First-principles data

| Compound | Case | Method | Largest C-Mo-H angle [degrees] |
|---|---|---|---|
| gaseous MoH(CO)4 | name: tetracarbonylhydridomolybdenum | ωB97X-D3(BJ) | 89 |
| gaseous MoH(CO)3 | name: tricarbonylhydridomolybdenum | ωB97X-D3(BJ) | 133 |